WC run on 2H-BaNiO3 (P63/mmc), Mo substituting for Ni, 25% Mo finished: total spin magnetic moment of the cell = 2 μB, largest local spin magnetic moment μ_spin = 1.372 μB
LDA run on InGaPAs (P2), V_P^0 defect (site 1 of 2), 24 atoms/cell (remark: doubtful: the moment doesn't fit the electron count, so bands are partly filled on this k-mesh) finished: total spin magnetic moment of the cell = 0.565 μB, largest local spin magnetic moment μ_spin = 0.071 μB
PBEsol run on MgCoCrS4 (Imma), Bi_S defect (next to 2 Co, 1 Cr and 1 Mg), 1 out of 16 (remark: doubtful: the moment doesn't fit the electron count, so bands are partly filled on this k-mesh) finished: total spin magnetic moment of the cell = 12 μB, largest local spin magnetic moment μ_spin = 2.729 μB
LDA run on cubic Mg3N2, Mn_Mg defect, 1 out of 24 finished: total spin magnetic moment of the cell = 5.001 μB, largest local spin magnetic moment μ_spin = 3.957 μB
PBEsol+U run on La2Sn2O7 (Fd-3m), Cr_Sn defect, 1 out of 8 finished: total spin magnetic moment of the cell = 2 μB, largest local spin magnetic moment μ_spin = 2.074 μB
r2SCAN run on FrNiBr3 (P63/mmc), Ni_Br^0 defect, 30 atoms/cell finished: total spin magnetic moment of the cell = 11 μB, largest local spin magnetic moment μ_spin = 1.543 μB
r2SCAN run on Cd2SnO4 (Pbam), Al_Sn defect, 1 out of 4 finished: total spin magnetic moment of the cell = 1 μB, largest local spin magnetic moment μ_spin = 0.183 μB
PBEsol run on Al2O3 (Pm), Sn_Al defect (site 6 of 6), 1 out of 12 (remark: doubtful) finished: total spin magnetic moment of the cell = 0.333 μB, largest local spin magnetic moment μ_spin = 0.063 μB
r2SCAN run on Mg3Nb6O11 (P-3m1), Gd_Nb defect, 1 out of 12 (remark: doubtful) finished: total spin magnetic moment of the cell = 5.15 μB, largest local spin magnetic moment μ_spin = 6.671 μB
r2SCAN run on Ba3Sc2Sb4 (C2/m), V_Sb^0 defect (3-fold site), 36 atoms/cell finished: total spin magnetic moment of the cell = 1 μB, largest local spin magnetic moment μ_spin = 0.176 μB
PBEsol run on Rb4Zn2PbSn (Amm2), V_Sn^0 defect, 32 atoms/cell (remark: doubtful) finished: total spin magnetic moment of the cell = 0.450 μB, largest local spin magnetic moment μ_spin = 0.016 μB
r2SCAN+D3(BJ) run on CdHg4Zn3Te8 (Cmm2), Hg_i^0 defect, 32 atoms/cell (remark: doubtful) finished: total spin magnetic moment of the cell = 0.116 μB, largest local spin magnetic moment μ_spin = 0.033 μB
r2SCAN run on LiScPb2O6 (R3), In substituting for Pb (site 1 of 2), 25% In finished: total spin magnetic moment of the cell = 1 μB, largest local spin magnetic moment μ_spin = 0.286 μB
BLYP run on rhombohedral LaGaO3 (R-3c), W_Ga defect, 1 out of 8 finished: total spin magnetic moment of the cell = 3 μB, largest local spin magnetic moment μ_spin = 1.837 μB
r2SCAN run on Zn3V2O8 (Cmce), Au substituting for Zn (site 2 of 2), 1 in 6 finished: total spin magnetic moment of the cell = 1 μB, largest local spin magnetic moment μ_spin = 0.500 μB
r2SCAN run on inverse spinel CuGa2O4 (Imma), Al_Ga defect (4-fold site), 1 out of 8 finished: total spin magnetic moment of the cell = 4 μB, largest local spin magnetic moment μ_spin = 0.699 μB
r2SCAN run on α-rhombohedral B, S_B defect (7-fold site), dopant: S, 8.33% finished: total spin magnetic moment of the cell = 1 μB, largest local spin magnetic moment μ_spin = 0.320 μB
r2SCAN run on ZnCN2 (C2), Ga substituting for C, 1 in 8 finished: total spin magnetic moment of the cell = 1 μB, largest local spin magnetic moment μ_spin = 0.607 μB
r2SCAN+rVV10 run on ZnIn2Se4 (P-42m), P_Se defect, 1 out of 16 finished: total spin magnetic moment of the cell = 1 μB, largest local spin magnetic moment μ_spin = 0.469 μB
LDA run on SrCaSi (F-43m), V_Sr^0 defect, 24 atoms/cell (remark: doubtful: the moment doesn't fit the electron count, so bands are partly filled on this k-mesh) finished: total spin magnetic moment of the cell = 1.843 μB, largest local spin magnetic moment μ_spin = 0.085 μB
LDA run on Chevrel phase CeMo6S8, Nb_Mo defect, 1 out of 12 (remark: doubtful) finished: total spin magnetic moment of the cell = 0.402 μB, largest local spin magnetic moment μ_spin = 0.161 μB
HSE06 run on W2Mo2S5Te3 (P3m1), Sb_Te defect (site 3 of 3), 1 out of 9 (remark: doubtful) finished: total spin magnetic moment of the cell = 0.500 μB, largest local spin magnetic moment μ_spin = 0.060 μB
PBEsol+D3(BJ) run on Rb4AuBr3 (Cmmm), neutral Rb interstitial, 32-atom cell (remark: doubtful: the moment doesn't fit the electron count, so bands are partly filled on this k-mesh) finished: total spin magnetic moment of the cell = 0.897 μB, largest local spin magnetic moment μ_spin = 0.132 μB
r2SCAN+rVV10 run on tetragonal WO3 (P4/ncc), Ni substituting for W, 12.5% Ni finished: total spin magnetic moment of the cell = 2 μB
PBEsol+SOC run on FrCuCl3 (C2/c), neutral Fr vacancy, 30-atom cell (remark: doubtful: the moment doesn't fit the electron count, so bands are partly filled on this k-mesh) finished: total spin magnetic moment of the cell = 6.832 μB, largest local spin magnetic moment μ_spin = 0.582 μB, maximum absolute local orbital moment = 0.059 μB
LDA run on Mg2Cd2ZnTe5 (I-4m2), In_Cd defect, dopant: In, 10% (remark: doubtful) finished: total spin magnetic moment of the cell = 0.460 μB, largest local spin magnetic moment μ_spin = 0.106 μB
PBEsol+SOC run on ilmenite-type LiNbO3 (R-3), Se_Li defect, 1 out of 8 finished: total spin magnetic moment of the cell = 0.987 μB, largest local spin magnetic moment μ_spin = 0.353 μB, maximum absolute local orbital moment = 0.274 μB
PBEsol run on rock-salt LiF, V_F^0 defect, 32 atoms/cell finished: total spin magnetic moment of the cell = 1 μB, largest local spin magnetic moment μ_spin = 0.018 μB
PBEsol run on Ca4Sn3GeN8 (R-3m), In substituting for Sn, 1 in 6 (remark: doubtful) finished: total spin magnetic moment of the cell = 0.375 μB, largest local spin magnetic moment μ_spin = 0.056 μB
mTASK run on PdSiS3 (C2/m), Sb_Pd defect, 1 out of 6 finished: total spin magnetic moment of the cell = 1 μB, largest local spin magnetic moment μ_spin = 0.511 μB
r2SCAN+D3(BJ)-ATM run on MgCd6ZnSe8 (I-4m2), neutral Cd vacancy, 32-atom cell (remark: doubtful: the moment doesn't fit the electron count, so bands are partly filled on this k-mesh) finished: total spin magnetic moment of the cell = 1.25 μB, largest local spin magnetic moment μ_spin = 0.210 μB
HLE17 run on Sr2SnO4 (Cmce), Sc substituting for Sn, 25% Sc finished: total spin magnetic moment of the cell = 1 μB, largest local spin magnetic moment μ_spin = 0.259 μB